HSE06 ΔSCF on r2SCAN+rVV10 geometries predicts that a Pt atom (in C8H13Pt; bonded to 3 C, and to Ge of the surface) of reacted Pt(MeCp)Me3 (split into C8H13Pt (on Ge and Si) and CH3 (on Si)) on clean Si0.5Ge0.5(100)-p(2×2) with buckled dimers (coverage 0.82 per nm²) (remark: its lab check passed, but had no case like this; one random arrangement of the alloy; its calibration, in a metal, may not carry over; other products may be lower; less sure, as electrons probably drifted into a level that the hole pulls down; less sure for a transition metal in a compound) has a core-level Pt 4f7/2 binding energy (from the vacuum level of the adsorbate-free surface, calibrated to one measured line) of 77.81 eV.
RPBE ΔSCF on r2SCAN+rVV10 geometries predicts that a surface Pt atom (bonded to 9 Pt, and to 2 Si of the adsorbate; 0.2 Å above the adsorbate-free surface's top heavy atom) beside reacted Si2H6 (split into 2 × SiH (on Pt) and 4 × H (on Pt)) on bare Pt(111) surface (coverage 0.94 per nm²) (remark: its lab check passed, but had no case like this; other products may be lower) has a core-level Pt 4f7/2 binding energy (from the Fermi level, calibrated to one measured line) of 71.97 eV and a core-level Pt 4f7/2 binding-energy shift (relative to the substrate's own line) of 0.90 eV.